With MACE-MPA-0 (machine-learned potential), we obtain for orthorhombic Ga₄In₄Se₆TeS [Amm2, no. 38] (remark: doubtful: the cell and its end members may not have kept one structure) an energy of mixing ΔE_mix (reference states: In₂Ga₂Se₃Te and In₂Ga₂Se₃S, both in space group Fmm2) of 3.402 meV per atom.